First-principles data

With DFT-r2SCAN, we obtain for Sn2SrPbO6 [P4/mmm, No. 123] a mean electron effective mass of 0.26 m_e.
Calculations on Bi2Sb2SeSTe4 [Cm, No. 8] with DFT-r2SCAN yield a mean electron effective mass of 0.14 m_e.
Calculations on YNbO4 [P2/c] with DFT (LDA) yield a mean electron effective mass of 1.76 m_e.
With DFT-PBEsol, we obtain for CdHgZn3S5 [R3m] a mean electron effective mass of 0.12 m_e.